Sn incorporated on the Sb sublattice (Sn_Sb) (site 4 of 6) in a sheet of Sb2SSeTe (substituted fraction x = 1/18) was studied in SCAN+rVV10 (remark: doubtful: it includes the strain energy of another functional's geometry), where its substitutional energy equals 0.3 eV. Within DFT-PBEsol, Cd substituting for In in Ti4InN [P21/m] (1 in 4) is found to have a substitutional energy of 0.5 eV. Within OFR2, As incorporated on the Sn sublattice (As_Sn) (site 2 of 4) in Si6CSn4Ge [P1, #1] (substituted fraction x = 1/12) (remark: doubtful: it includes the strain energy of another functional's geometry) is found to have a substitutional energy of 0.4 eV. Within DFT (r2SCAN), Cd incorporated on the Sb sublattice (Cd_Sb) in TiPd5Sb [P4/mmm, #123] (substituted fraction x = 1/4) is found to have a substitutional energy of -0.1 eV.